formula, space group, case, method, remark, result
monoclinic HfO2, P21/c, "Al on Hf's site next to Sc on Hf's site, charge -1, spin 1/2, about C1 symmetry, nucleus: O with 3 Hf at 2.10 to 2.14 Å and 1 O at 2.16 Å, 2.16 Å from the atom with the most spin", r2SCAN on HSE06 geometries, this charge is never the stable one, electric quadrupole interaction constant eQV_zz/h of O-17 -4.66 MHz; Voronoi spin population of the atom 0.362 electrons
baddeleyite (ZrO2), -, "Mo incorporated on the Zr sublattice (Mo_Zr), charge -1, spin 3/2, about C1 symmetry, nucleus: O with 3 Zr at 2.14 to 2.25 Å and 1 Mo at 2.16 Å, 2.16 Å from the atom with the most spin", r2SCAN on HSE06 geometries, -, electric quadrupole interaction constant eQV_zz/h of O-17 -1.58 MHz; Voronoi spin population of the atom 0.060 electrons
α-Al2O3, R-3c, "interstitial Ru, charge +3, spin 1/2, about C1 symmetry, nucleus: O with 4 Al at 1.88 to 2.17 Å and 1 Ru at 2.05 Å, 2.05 Å from the atom with the most spin", r2SCAN on HSE06 geometries, -, electric quadrupole interaction constant eQV_zz/h of O-17 -2.97 MHz; Voronoi spin population of the atom 0.032 electrons
HfZrO4, Pc, "Al on Hf's site next to N on O's site, polar orthorhombic phase, Hf and Zr in alternate (001) planes, charge -1, spin 1/2, on the O site with 2 Hf and 1 Zr at a mean 2.11 Å, about C1 symmetry, nucleus: O with 1 Hf at 2.02 Å and 2 Zr at 2.02 to 2.12 Å, 2.9 Å from the atom with the most spin", r2SCAN on HSE06 geometries, this charge is never the stable one, electric quadrupole interaction constant eQV_zz/h of O-17 -1.01 MHz; Voronoi spin population of the atom 0.018 electrons
HfSiO4, I41/amd, "vanadium (V, which isn't a vacancy) on Hf's site, charge -2, spin 3/2, about C2v symmetry, nucleus: O with 1 Si at 1.60 Å, 1 V at 2.12 Å and 1 Hf at 2.16 Å, 2.12 Å from the atom with the most spin, mean of 2 alike", PBEsol on HSE06 geometries, "the sign means little, as η is near 1", electric quadrupole interaction constant eQV_zz/h of O-17 -2.32 MHz